First-principles data

Within DFT (LDA), ZrSc2As3 (No. 139) is found to have an electronic DOS in a window of about ±0.2 eV centered on the Fermi energy of 0.308 states/eV per atom. CoCu4Ru3 (No. 38) (same cell size and shape as Ru3Rh4Co) was studied in DFT-r2SCAN, where its electronic DOS in a window of about ±0.2 eV centered on the Fermi energy equals 0.700 states/eV per atom, its near-EF spin polarization equals -15.94 % and its maximum site-projected spin moment equals 2.145 μB. CrRaS2 (No. 129) ((001) in-plane biaxial strain of +4.5%, no out-of-plane cell relaxation) was studied in DFT-r2SCAN, where its electronic DOS in a window of about ±0.2 eV centered on the Fermi energy equals 0.249 states/eV per atom, its near-EF spin polarization equals 100 %, its maximum site-projected spin moment equals 3.582 μB, its M_orb for the most magnetic atomic species equals -0.024 μB, its ΔE vs. the undeformed cell equals 45.46 meV per atom and its average of the two in-plane principal stresses (tension taken as positive) equals 5.643 GPa. Ga4Ir3Mn (No. 229) was studied in DFT-PBEsol (remark: not the ground state), where its electronic DOS in a window of about ±0.2 eV centered on the Fermi energy equals 0.528 states/eV per atom, its near-EF spin polarization equals -64.21 % and its maximum site-projected spin moment equals 1.260 μB. Within DFT-HSE06, Sc2SbSe (No. 166) (under biaxial strain of -3.6% in the (11-20) plane) is found to have an electronic DOS in a window of about ±0.2 eV centered on the Fermi energy of 0.383 states/eV per atom, a mean Fermi velocity ⟨vF⟩ of 6.105 10⁵ m/s, a ΔE vs. the undeformed cell of 30.50 meV per atom and an average of the two in-plane principal stresses (tension taken as positive) of -6.401 GPa. Ga3Rh4Zr (No. 166) (under biaxial strain of +2% in the (0001) plane) was studied in WC, where its electronic DOS in a window of about ±0.2 eV centered on the Fermi energy equals 0.616 states/eV per atom. Zn2PtGe (No. 194) (under biaxial strain of -1.5% in the (0001) plane) was studied in DFT-PBEsol, where its electronic DOS in a window of about ±0.2 eV centered on the Fermi energy equals 0.187 states/eV per atom, its ΔE vs. the undeformed cell equals 7.979 meV per atom and its average of the two in-plane principal stresses (tension taken as positive) equals -5.452 GPa. Within vdW-DF2, SnPd6Hf (No. 123) (same cell size and shape as HfRh6Sn) is found to have an electronic DOS in a window of about ±0.2 eV centered on the Fermi energy of 0.181 states/eV per atom.